First-principles data

- SrYSn4 (I-4m2): r²SCAN+SOC formation energy -0.43 eV/atom
- Hf2Mn3Ir (R-3m, #166), biaxial ε∥ = -1%, (11-20) plane: optPBE-vdW (remark: not the ground state) net magnetic moment 0.73 μB/atom
- ordered BeTe0.75Se0.25 (Amm2, #38): r2SCAN highest zone-centre vibration of the computed cell 521.3 cm⁻¹, energy of mixing from BeSe and BeTe in the P42/mnm structure 27.42 meV/atom
- Ba2SrBr6 (P-62m, #189): PET-MAD-S 1.6 (machine-learned potential) volume 32.6 Å³/atom
- BaCa4Zn (P4/mmm): HSE06 density of states within about 0.4 eV of the Fermi level 0.925 states/eV per atom
- Sn3SeTe2 (C2/c, #15): LDA (remark: doubtful: it includes the strain energy of another functional's geometry) formation energy -0.26 eV/atom
- RbKMgCl4 (I4mm, #107): PBEsol hole mass (harmonic mean over directions) 2.222 m_e, shear modulus (Hill average) 11.08 GPa, Young's modulus (Hill average) 28.68 GPa, elastic constant C11 45.82 GPa, elastic constant C12 9.88 GPa
- ZnGeSe3 (R-3): HSE06 calculated smallest direct gap 0.814 eV